Simulation summary

DFT-r2SCAN gives BaAcPdAg in Amm2 a net spin moment of 0.00 μB per atom.
r2SCAN+rVV10 gives Ra2AsBr in R-3m a net spin moment of 0.00 μB per atom.
DFT-r2SCAN gives Mg2InO2(BO3) in No. 55 a net spin moment of 0.00 μB per atom.
DFT-r2SCAN predicts that Cs2TlVO4 in No. 44 has a net spin moment of 0.00 μB per atom.
DFT-PBE predicts that SrAu3Be in No. 99 has a net spin moment of 0.00 μB per atom.
r2SCAN+rVV10 gives Rb3TlCl4 in No. 229 a net spin moment of 0.00 μB per atom.
DFT-r2SCAN predicts that B2 LuCd has a net spin moment of 0.00 μB per atom.
DFT-HSE06 gives TlCuHgI4 in No. 82 a net spin moment of 0.00 μB per atom.